DFT results

* ordered ZnTe0.75Se0.25 (No. 115): r²SCAN+rVV10 calculated band gap 1.63 eV